Calculations on hexafluorobutadiene adsorbed on amorphous HfO2 with 6.7 OH per nm² (molecularly adsorbed at 0.84 per nm²) with r²SCAN+rVV10 (remark: one small patch, and a learned potential made the glass) yield a min. d(F–Hf), adsorbate F to surface Hf of 2.86 Å and a shortest donor-H-to-acceptor distance in O-H···F hydrogen bonds from the surface of 1.98 Å.